LAK ΔSCF on r2SCAN geometries run on amorphous Al2O3 between Mo(110) electrodes with 6.2 more O per nm², Al atom (bonded to 5 O at 1.79 to 2.01 Å and 1 Cl at 2.49 Å; bonded to the added Cl; 3.5 Å into the amorphous Al2O3 from the electrode's outer plane) at interstitial Cl (2.2 Å into the amorphous Al2O3 from the electrode's outer plane) in a stack (remark: atoms' shifts narrowly missed their lab check; one small model of the interface; the stack has a lower, rebuilt form; includes a wider rearrangement of the stack; the oxide's binding energies are probably too high) finished: Fermi-level-referenced Al 2p binding energy (calibrated with one measured line) = 75.44 eV